Compound	Symmetry	Case	Theory	Result
LaCd2	#191	-	r2SCAN	volume 26.8 Å3/atom
vacancy-ordered double perovskite Rb2PtBr6	-	-	PBEsol	electron band mass 0.43 m0
Ni3Pb2S2	#166	under biaxial strain of -1% in the (0001) plane	vdW-DF2	computed E_gap 0.00 eV
Ag2BiO3	#7	sheared by +1.12% between the [100] and [010] axes	r2SCAN	electron band mass 1.82 m0